First-principles data

Q: What does HSE06 on r2SCAN geometries give for an O atom (bonded to 3 Ga; 2.48 Å from the defect) at interstitial H (charge +1; as a hydroxyl; nearest metals Zn at 2.4 Å, Ga at 2.5 Å, Ga at 2.5 Å, In at 2.7 Å and In at 2.8 Å) in amorphous mixed oxide of indium, gallium and zinc in the atomic proportions 1:4:1 (remark: such values missed their lab check; a learned potential made the glass)?
A: The quadrupole coupling C_Q of ¹⁷O is 4.82 MHz.

Task: estimate the r2SCAN+rVV10 result for the reaction AlCl3(g) → AlCl2* + Cl* (dissociative adsorption; the two halves go to the two atoms of one dimer) at whichever two nearby dimer atoms give the lowest path (bare Ge and bare Ge) on bare germanium (001) wafer surface, 2×1 reconstructed (A = 2.56 nm² per surface cell) (remark: not checked against measurements).
Answer: adsorption energy before reaction (negative if bound) -1.78 eV, reaction energy (from the separated reactants to the product) -1.26 eV and reaction energy (from the separated reactants to the product, at the best site found) -1.42 eV